Simulation summary

Q: What does r2SCAN on HSE06 geometries give for Ga_Ti in rutile titanium dioxide (P4₂/mnm) (charge +1, spin 1, about Cs symmetry, nucleus: Ti with 6 O at 1.84 to 2.13 Å, 2.13 Å from the atom with the most spin, mean of 2 alike) (remark: in a test radical the isotropic part was over 25% off the all-electron value)?
A: The isotropic part of the ⁴⁷Ti hyperfine tensor is 2.02 MHz and the anisotropic HFCC b(⁴⁷Ti) in A∥ = A_iso + 2b is -0.11 MHz.

Q: What does HSE06 give for Hᵢ–Ti_Si in beta-silicon nitride (charge -2, spin 1/2, about Cs symmetry, nucleus: Ti with 1 H at 1.78 Å and 4 N at 1.93 to 2.07 Å, part of the defect and with the most spin) (remark: transition-metal guests' couplings missed their lab check; much of the isotropic part may be the PAW potential's error; the orbital term is left out, and may be large)?
A: The isotropic part of the ⁴⁷Ti hyperfine tensor is 39.2 MHz.